Computed values

vdW-DF2 predicts that a Bi_Pt center (site 4 of 4) in a sheet of Pt4S3Se5 (doped with 8.33% bismuth) (remark: doubtful) has an ionization potential of 5.3 eV. DFT (r2SCAN) gives the (100) surface of Ag2GeSSe2 [Cmc21] (6.1 Å film) an ionization potential of 5.7 eV. TASK gives CdS(11-20) surface [No. 160] (d_slab = 6.2 Å) an ionization potential of 6.2 eV. When CdS (phase not stated) is measured, the ionisation energy is 7.26 eV (photothreshold). DFT-LDA gives a nanosheet of SnInS2Br [No. 11] (2-layer) an ionization potential of 6.4 eV. HSE06@PBE predicts that the (010) surface of BiSeI [Pnma] (8.5 Å film) has an ionization potential of 6.4 eV. In experiments on BiSeI (Pnma), the ionisation energy is 6.3 eV (approximate, BiOI contamination on sample surface). hybrid DFT (HSE06) gives a (100)-oriented film of TlHF2 (ca. 9 Å thick, in the ordered crystal's own setting, outermost F sites occupied by Cl) an ionization potential of 7.9 eV. optB88-vdW gives the (100) surface of BaLaNO [Pca21] (7.4 Å film) an ionization potential of 1.7 eV. DFT (r2SCAN) gives a sheet of Sn3Se2S4 an ionization potential of 6.8 eV.